Computed values

rev-vdW-DF2 gives the band of the bend of CH bonded to two C (mixed with the C-C stretch of CH bonded to two C; the highest in wavenumber of 8 such; one mode per cell) at the reacting site after the step O-H* + SiPh(OMe)3 → O-SiPh(OMe)2* + MeOH on OH-terminated α-cristobalite SiO2(101) with 4.9 single Si-OH groups per nm² (cell covering 1.6 square nanometres) (remark: not checked against measurements; the product may have lower forms) an infrared intensity per cell for polarization perpendicular to the surface of 6.4 km/mol.
GGA-PBEsol predicts that the band of the bend of CH bonded to two C and Hf (mixed with the C-C stretch of CH bonded to two C and Hf; the 2nd highest in wavenumber of 6 such; 3 modes per cell) at the reacting site after the step Si-H* + Hf(MeCp)2Me(OMe) → Si-Hf(MeCp)2(OMe)* + CH4 on Si(100)-(2×1)-H phase with all dimers doubly occupied as H–Si–Si–H (cell covering 1.2 square nanometres) (remark: not checked against measurements; the product may have lower forms; rough, from few k-points) has an in-plane IR intensity per cell (x + y) of 7.8 km/mol.
GGA-PBEsol gives the band of the rock of CH3 bonded to N (mixed with the wag of CH2 bonded to two Mo and N; 2 modes per cell) at the reacting site after the step NMe2* → MeN=CH2* + H* (earlier: NMe2 is adsorbed alone) on clean (110) surface of molybdenum (cell covering 1.1 square nanometres) (remark: not checked against measurements; the product may have lower forms) an infrared intensity per cell for polarization perpendicular to the surface of 0.3 km/mol.
r²SCAN+rVV10 gives the band of the Si-N stretch of NH2 bonded to Hf and Si (the lower in wavenumber of 2 such; one mode per cell) at the reacting site after the step N-H* + HfBr4 → N-HfBr3* + HBr on β-Si3N4(0001) with 6.0 NH2 and 6.0 NH per nm² (1.5 nm² cell) (remark: not checked against measurements; the product may have lower forms; less sure, as it couples to atoms that were held) an infrared intensity per cell for polarization perpendicular to the surface of 4.8 km/mol.